{"compound": "amorphous Al2O3 surface with an OH density of 7.2 nm⁻²", "system": "reaction O-[C4H12NSi]* + MoOCl4 → O-MoCl4(O[C4H12NSi])* at a full inhibitor layer of bis(dimethylamino)dimethylsilane (bound by SiMe2(NMe2)2 + H* → SiC4H12N* + C2H7N; 1.8 per nm²), 10 Pa gas pressure, 1.11 nm² cell", "method": "transition-state theory on optB88-vdW//r²SCAN+rVV10", "remark": "not checked against measurements; from a constrained structure, not a true saddle; one patch of a glass that a learned potential made; the slab has a lower form; with estimated vibrations", "base-10 logarithm of the unimolecular rate constant from the adsorbed state in s⁻¹ at 400 °C": 1.7}
{"compound": "hydrogen at the (001) twist boundary (Σ5) of fcc copper", "system": "interstitial solute, N/A = 1.56 nm⁻²", "method": "LAK + Landauer transport", "remark": "the same calculation in r2SCAN missed its lab check on pure metals' clean boundaries; may not be converged", "solute-induced increase in specific grain boundary resistance [fΩ m²]": 0.041, "ASR (area-specific resistance) [fΩ m²]": 0.197, "⟨R⟩, average electron reflection probability [%]": 17.9, "Landauer conductance per unit cross-sectional area [×10¹⁵ S/m²]": 0.9067}
{"compound": "O_i defect in amorphous In-Ga oxide, cation ratio In:Ga = 1:2", "system": "at a site where it rests at charge 0 as a peroxide ion, with O bonded to Ga at 1.82 Å, and O bonded to Ga at 1.81 Å, Ga at 2.22 Å, Fermi level at the conduction band minimum, against ½O2", "method": "HSE06 (relaxed in HSE06)", "remark": "a learned potential made the glass; not checked against measurements, and a related check on crystals missed; one site in one model", "energy of formation for charge state 0 [eV]": 1.19}
{"compound": "gas-phase reaction YI3 + H2O → YI2(OH) + HI", "method": "ωB97M-V//PBE0-D3(BJ)", "remark": "not checked against measurements; the saddle lies below the separated products; the reactants first form a complex; the barrier from the reactants' complex may be much higher", "enthalpy of activation, ΔH‡, at T = 298 K for a single step, with separated reactants as the zero of enthalpy [kJ/mol]": -25.5, "GTS − ΣG(separated reactants) at 298 K and 1 bar, one step [kJ/mol]": 12, "GTS − ΣG(separated reactants) at 500 K and 1 bar, one step [kJ/mol]": 37, "GTS − ΣG(separated reactants) at 700 K and 1 bar, one step [kJ/mol]": 62}
{"compound": "2H-MoSe2", "system": "interstitial nitrogen atom (N_i)", "method": "HSE06", "remark": "a lower state may be missing; this method missed its lab check", "(0/−) level relative to the valence band maximum [eV]": 0.69, "(0/−) level's depth below the conduction band minimum [eV]": 0.72}
{"compound": "monoclinic HfO2", "space_group": "#14", "system": "strontium on the hafnium site (SrHf), spin magnetic moments of 2 and 1 μB in charge states +2 and +1, respectively, metastable in charge state +1", "method": "HSE06", "remark": "from an extrapolated curve; such barriers missed their lab check, and real ones can be far lower", "classical electron capture barrier at charge +2 from the configuration coordinate diagram [eV]": 2.23}
{"compound": "polar orthorhombic Pca2_1 phase of HfO2 with 12.5% of its cations replaced by Al clustered on neighbouring sites and 3.12% of its O sites vacant for charge compensation", "system": "σ = 0, Hf28Al4O62 supercell", "method": "r²SCAN+rVV10", "mean static relative permittivity at constant strain": 19.9, "static dielectric constant along the long a axis at fixed strain": 17.3, "strain-clamped static dielectric constant εbb": 21.2, "clamped static relative permittivity along the polar axis c": 21.3}
{"compound": "Mg monomer on Ni(111)", "method": "transition-state theory on r²SCAN+rVV10 with RPBE's prefactor", "remark": "this method missed its lab check on barriers; only a scale, as the barrier is under 3 kT", "adatom hop rate per path along the easy diffusion direction at 25 °C [s⁻¹]": 3.8e+11, "adatom hop rate per path along the easy diffusion direction at 100 °C [s⁻¹]": 5.3e+11, "adatom hop rate per path along the easy diffusion direction at 250 °C [s⁻¹]": 7.8e+11, "adatom hop rate per path along the easy diffusion direction at 400 °C [s⁻¹]": 9.6e+11}
{"compound": "Si-for-Cu substitution at the Σ5 (310)[001] STGB of θ-CuAl2", "system": "substitutional solute on the Cu sublattice at the boundary plane, 0.91 nm²/solute", "method": "r²SCAN", "remark": "not checked against measurements", "impurity segregation energy with respect to a substitutional lattice site in bulk CuAl2 (negative if bound) [eV]": 0.10}
{"compound": "perovskite SrTiO3:Hf (1 Hf_Ti per 8 f.u.)", "system": "stress-free, space group R3, pseudocubic axes a ≤ b ≤ c, single domain at 0 K and fixed strain", "method": "PBEsol", "remark": "the same calculation in r2SCAN+rVV10 missed its lab check; the cell is polar, so this may be a frozen ferroelectric's response; omits the quantum motion that keeps real SrTiO3 non-polar", "smallest eigenvalue of the static dielectric tensor": 74.0, "intermediate principal value of the static permittivity tensor": 103, "largest principal static dielectric constant": 103}
{"compound": "dimethylaluminium chloride adsorbed on Ge(100)-(2×1) terminated by one H on each dimer atom", "system": "non-dissociative adsorption, θ = 0.78 nm⁻²", "method": "r²SCAN+rVV10", "length of the shortest adsorbate-to-surface Al-H bond [angstrom]": 1.90, "largest Al-Cl bond length change upon adsorption [angstrom]": 0.043, "largest Al-C bond length change upon adsorption [angstrom]": 0.013}
{"compound": "InAs", "space_group": "P63mc", "system": "slip by 1/3[2-1-10] on (0001), in the shuffle set", "method": "r²SCAN", "remark": "not checked against measurements", "γus (normal relaxation only) [mJ/m²]": 865, "position of the unstable stacking fault as a fraction of the slip vector (normal relaxation only)": 0.5, "ideal shear strength (atoms relaxed only normal to the slip plane) [GPa]": 6.71}
{"compound": "the gas-phase reaction BiH2(NEt2) → BiH + HNEt2", "method": "ωB97M(2)//PBE0-D3(BJ)", "remark": "not checked against measurements; the products need a change of spin", "ΔH‡_298K for a single step [kJ/mol]": 129.5}
{"compound": "V_O near the a-HfO2/a-InGa3Zn2O8 interface", "system": "1.0 Å into the amorphous HfO2 from interface 1, total charge +1, reaction: H in the O vacancy → the vacancy + H on a nearby anion", "method": "HSE06 + transition-state theory with a kT/h prefactor", "remark": "one path at one site in one model; not checked against measurements", "lg(kf/s⁻¹), ZPE-corrected, at 125 °C": -17.7, "lg(kf/s⁻¹), ZPE-corrected, at 400 °C": -5.0}
{"compound": "RhSr2", "space_group": "#225", "system": "r2SCAN-relaxed structure", "method": "r²SCAN", "remark": "the lattice has imaginary phonons at 295 K in one or more functionals", "resistivity–mean free path product, constant-λ approximation [×10⁻¹⁶ Ω m²]": 16.8}
{"compound": "C", "space_group": "#227", "system": "substitutional beryllium (BeC), charge state -2", "method": "r²SCAN", "Be displacement from the ideal lattice site [angstrom]": 0.00}
{"compound": "gas-phase dissociative electron attachment e⁻ + Ir(MeCp)(CO) → Ir(MeCp)⁻ + CO", "method": "PBE0-D3(BJ)//ωB97X-D3(BJ)", "remark": "not checked against measurements; a ground state's spin is unsure", "thermochemical onset at 0 K [eV]": 2.10}
{"compound": "cyclo[CH(SiCl)CHCHCHCH]* decomposition to adsorbed cyclopentadienyl and SiCl* over Si-terminated tetragonal MoSi2(112)", "method": "harmonic transition-state theory on rev-vdW-DF2", "remark": "this method missed its lab check on barriers; the surface itself rearranges; a lower minimum than the products' lies just after the saddle", "300 °C reverse rate constant per site at unit coverages, log10(k/s⁻¹)": 9.4}
{"compound": "gas-phase dissociative electron attachment e⁻ + WF5(NEtMe) → WF4(NEtMe)⁻ + F", "method": "PBE0-D3(BJ)//ωB97X-D3(BJ)", "remark": "not checked against measurements", "thermochemical onset at 0 K [eV]": 3.08}
{"compound": "aqueous cleavage of the Si-Si bond of SiF-Si under the dimer of a nine-atom cage cut from Si(100) and capped with H (a cluster model of silicon) by water", "system": "neat H₂O, direct path not via an adduct, 3 added explicit H₂O", "method": "ωB97M-V/SMD//B3LYP-D4", "remark": "this method missed its lab check; a structure keeps a stray imaginary mode; the vibrations don't confirm a saddle; a lower path may exist", "Gibbs free energy barrier at 25 °C (largest rise from the reactants or any preceding minimum) [kJ/mol]": 95.8, "log10 of the reaction rate per bond in 1/s from the Eyring equation for pure water at 25 °C": -4.0}
{"compound": "Hf0.5Zr0.5O2 in the monoclinic P21/c phase with cation-site fractions of 12.5% La and 6.25% Ce and a compensating O-site vacancy fraction of 3.12%", "system": "fully relaxed Hf13Zr13La4Ce2O62 supercell, one special quasi-random structure", "method": "r²SCAN+rVV10", "mean La charge state from Bader partitioning, positive for electron loss [e]": 2.15, "mean Hf charge state from Bader partitioning, positive for electron loss [e]": 2.70, "mean Zr charge state from Bader partitioning, positive for electron loss [e]": 2.68, "mean Ce charge state from Bader partitioning, positive for electron loss [e]": 2.38, "mean O charge state from Bader partitioning, positive for electron loss [e]": -1.34}
{"compound": "bare cobalt(0001)", "system": "reaction Hf(NMe2)4 → C8H23HfN4* + H* (by C-H scission; Hf(NMe2)4 = tetrakis(dimethylamido)hafnium) at a full inhibitor layer of aniline (bound by aniline → C6H6N* + ½ H2; 2.0 per nm²), in-plane cell area 1.47 nm²", "method": "r²SCAN+rVV10", "remark": "not checked against measurements; the inhibitors move aside, over an unknown barrier", "reaction energy before product desorption, relative to the separated reactants [eV]": -0.42}
{"compound": "gaseous CuO2", "system": "name: copper dioxide", "method": "binary-encounter-Bethe (BEB) theory on Hartree-Fock orbitals with an ωB97M-V threshold", "remark": "not checked against measurements; its ionization threshold is unsure; Hartree-Fock's electronic state may differ from DFT's; a ground state's spin is unsure", "maximum total EI cross section [Å²]": 5.42, "peak position of the electron-impact ionization cross section [eV]": 109}
{"compound": "InF3(01-12) surface", "system": "reaction In(CH3)* + F* + CH4(g) → In(CH3)2* + HF(g) at a top In atom (originally bonded to 6 F), 1.17 nm² slab cell", "method": "r²SCAN+rVV10", "remark": "not checked against measurements; a state may be metastable", "ΔE_uptake of the ligand [eV]": 1.82}
{"compound": "gas-phase reaction Rh(EtCp)(cod) → Rh(cod) + EtCp", "system": "cod: 1,5-cyclooctadiene", "method": "rev-vdW-DF2//PBE0-D3(BJ)", "remark": "not checked against measurements", "enthalpy of reaction at 298 K [kJ/mol]": 379.1}
{"compound": "a-InGaZnO (In:Ga:Zn = 10:1:1)", "system": "In atom (bonded to 6 O at 2.12 to 2.31 Å), pristine structure from quench run 2", "method": "r²SCAN", "remark": "such values missed their lab check, which had only other elements; a learned potential made the glass", "¹¹⁵In NQCC (C_Q) [MHz]": 166, "asymmetry parameter of the nuclear quadrupole interaction": 0.56}
{"compound": "rearranged form of fluorinated β-Ga2O3(010), with terminal F and bridging F, after replacing 1.5 O per nm² by 2 F each", "system": "1.37 nm² slab cell", "method": "r²SCAN+rVV10", "remark": "from a provisional projection", "bond-averaged F-Ga ICOHP for added F atoms with Ga coordination number 2 [eV]": -4.62, "mean BO(F–Ga) by ICOBI, added F bonded to 2 Ga": 0.39}
{"compound": "polar orthorhombic ZrO2 (space group Pca2_1) with 3.12% of the cations replaced by La and 3.12% by Nb", "system": "fully relaxed (zero stress), one Zr30LaNbO64 SQS realization, single ferroelectric domain, Voigt axes 1 ∥ long lattice vector and 3 ∥ P counted from fluorite", "method": "HSE06", "remark": "not checked against measurements", "stiffness tensor element c11 [GPa]": 315, "stiffness tensor element c22 [GPa]": 391, "stiffness tensor element c33 [GPa]": 382, "stiffness tensor element c23 [GPa]": 129, "stiffness tensor element c13 [GPa]": 90, "stiffness tensor element c12 [GPa]": 122}
{"compound": "(001)-(2×1) surface of Si, clean away from the reaction site", "system": "reaction Ga(CH3)2* → GaCH3* + CH3* (decomposition of an adsorbed fragment; the group's CH3 moves to a surface Si atom that is three or more bonds from its site, and its Ga atom bonds to a surface Si atom that is two bonds from its site) at the two atoms of one dimer (Si-Ga(CH3)2 and Si-CH3), in-plane supercell area 2.36 nm²", "method": "RPBE//r²SCAN+rVV10", "remark": "not checked against measurements; a state with two lone dangling bonds may have a lower, spin-polarized form", "ΔrE [eV]": -0.81}
{"compound": "equilibrium [VO2F2]⁻(aq) + H2O ⇌ [VO2F2(OH)]²⁻(aq) + H⁺(aq)", "method": "ωB97M-V/C-PCM//B3LYP-D4 with no outer waters and a literature proton hydration energy", "remark": "the same calculation in ωB97M-V/SMD missed its lab check", "−log Ka at 25 °C": 18.4}
{"compound": "the reaction CH3NCH2* → CH3NCH* + H* on N-terminated ε-TaN(10-11)", "method": "rev-vdW-DF2", "remark": "this method missed its lab check", "activation barrier relative to the adsorbed reactant [eV]": 0.47, "transition-state level on the energy profile, with the gas-phase reactant as zero [eV]": -2.78}
{"compound": "dipolar dissociation (DD) channel e⁻ + AsH2(NCO) → [NCO]⁻ + [AsH2]⁺ + e⁻ (gas phase)", "method": "B2GP-PLYP-D3(BJ)//ωB97X-D3(BJ)", "remark": "not checked against measurements", "thermochemical onset at 0 K [eV]": 9.02}